| Crystal | System | Functional | Remark | Result |
|---|---|---|---|---|
| cluster of 4 Ir atoms on α-cristobalite SiO2(101) terminated by 2.4 OSi(CH3)3 and 2.4 OH groups per square nanometer | no reaction with the surface | HSE06+D3(BJ)//r²SCAN+rVV10 | the same calculation in r2SCAN+rVV10 missed its lab check; may include a change of the surface itself; an atom lies within the surface; rests on an intact structure that is metastable against reacting with the surface; the flat form isn't level | energy of the heaped or upright form less the flat-lying form 0.02 eV |
| initially bare amorphous InGaZnO4, after adsorbing 0.9 HF per nm² | 1.16 nm² cell | r²SCAN+rVV10 | from a provisional projection; one patch of a glass that a learned potential made | mean ICOHP in the starting surface of the indium–oxygen back bonds that remain intact, surface In subsequently bonded to 1 added F -4.69 eV; mean ICOHP of the intact In–O back bonds after modification, for surface In bonded to 1 added F -4.23 eV |
| bare monoclinic HfO2(001) | ordered monolayer of the carboxylic acid C9H18O2 (R-COOH → RCOO* + H*, R = octyl, H* on a surface anion), 2.53 molecules per nm², 2 per cell | rev-vdW-DF2 | includes a rearrangement of the surface | number of gauche dihedrals in the tail chains 0 per cell; mean number of adsorbate–substrate bonds 2 per molecule; average O–Hf bond length (molecule–surface) 2.19 Å |